r2SCAN+rVV10 predicts that Mg(0001) on Zr-ended ZrB2(0001) (aluminium diboride structure) has a work of separation (WoS) of 2.48 J/m2, a metal–substrate work of adhesion Wa (not exceeding 2σ_metal) of 1.33 J/m2, a contact angle of 0 ° and an interface distance d_int of 2.75 Å.